[r2SCAN+rVV10//rev-vdW-DF2] Br adlayer on γ-TiAl (110), Al termination, slab area 1.37 × 10⁻¹⁴ cm² per cell (remark: not checked against measurements; the surface itself rearranges; the slab's lower magnetic state isn't used): mean formation energy per adsorbate (4.4 per nm², against Br2(g)) = -2.03 eV, mean formation energy per adsorbate (5.8 per nm², against Br2(g)) = -2.03 eV, mean formation energy per adsorbate (7.3 per nm², against Br2(g)) = -2.02 eV
[CCSD(T)//ωB97X-D3(BJ)] e + SnFCl → F + SnCl+ + 2e (dissociative ionization, gas phase) (remark: not checked against measurements): thermochemical threshold energy at 0 K = 12.27 eV
[ωB97M-V/C-PCM//B3LYP-D4 with no outer waters] ligand exchange in water (C2H8N2 + [Ru(C2H8N2)(H2O)4]³⁺ ⇌ [Ru(C2H8N2)2(H2O)2]³⁺ + 2 H2O), ligand, in any protonation state: ethylenediamine (remark: the same calculation in ωB97M-V/SMD missed its lab check): log10 of the binding constant at 25 °C = 27.7
[transition-state theory on rev-vdW-DF2//r2SCAN+rVV10] bare Mo(110) slab, dicarbonyl(methylcyclopentadienyl)(nitrosyl)molybdenum adsorbed on a full inhibitor layer of acetylacetone (enol) (bound by Hacac → C5H7O2* + ½ H2; 3.3 per nm²), less one molecule per cell,, 1.54 nm² supercell, gas pressure 10 Pa (remark: not checked against measurements; with estimated vibrations): log10 of the equilibrium fractional coverage by the intact molecule, ignoring reactions (250 °C) = -9.8
[scalar-relativistic CCSD(T)] barium–hafnium neutral-atom pair in isolation, vs. Ecm, classical scattering on the repulsive part of V(r), lowest state found (remark: not checked against measurements): momentum-transfer cross section (at 100 eV) = 5.92 Å², momentum-transfer cross section (at 300 eV) = 3.77 Å², momentum-transfer cross section (at 1000 eV) = 2.14 Å²
[ωB97M-V/SMD//B3LYP-D4] Si–N bond cleavage in Si(OSiH3)(NH2)2-NHSiH3 (silicon oxynitride cluster model) via acid hydrolysis with H3O⁺ in water, explicit solvation by 3 further H2O, 1 mol dm⁻³ etchant, by an associative mechanism (remark: this method missed its lab check; the change with temperature is unreliable; probably overstates the barrier, as another protonated group would leave first; ωB97M-V's Si-N barriers are far below those from measured etch rates): Gibbs energy barrier at 80 °C (largest rise from the reactants or any minimum reached first) = 52.6 kJ/mol, log10 of the Eyring rate per bond in s⁻¹ (80 °C, 1 mol/L of etchant) = 5.1, Gibbs energy barrier at 160 °C (largest rise from the reactants or any minimum reached first) = 56.4 kJ/mol, log10 of the Eyring rate per bond in s⁻¹ (160 °C, 1 mol/L of etchant) = 6.2
[PBEsol on rescaled r2SCAN geometries] nickel silicide (NiSi) [Pnma], H at an interstitial site (H(i)), minimum-energy configuration, H uptake from H2 gas (remark: not checked against measurements): solution energy (without zero-point energy) = 0.79 eV, solution energy (with zero-point energy from r2SCAN) = 0.82 eV
[HSE06 on r2SCAN geometries] amorphous oxide with a metal composition of In:Ga:Zn = 3:1:1, O atom (bonded to 2 In and 2 Ga; 2.35 Å from the defect) at interstitial H (charge -1; as H on metal; nearest metals Ga at 1.7 Å, In at 1.8 Å, Zn at 2.7 Å, In at 3.2 Å and In at 3.3 Å) (remark: such values missed their lab check; a learned potential made the glass; usually not the lowest form at this charge): quadrupole coupling C_Q of ¹⁷O = 2.42 MHz